DFT results

r2SCAN+rVV10 shifted to the HSE06 gap run on trigonal CsCaTmCl6 (cesium calcium thulium chloride) [P312] (remark: 4f levels left out) finished: direct absorption onset at α = 1 μm⁻¹ = 7.23 eV, calculated absorption threshold measured from the band-gap energy = 0.06 eV, direct absorption onset at α = 10 μm⁻¹ = 7.35 eV, direct-transition absorption coefficient α(589 nm) = 0.00 per μm, limiting efficiency of a 0.5-micrometre-thick solar cell based on the direct absorption spectrum = 0.0 %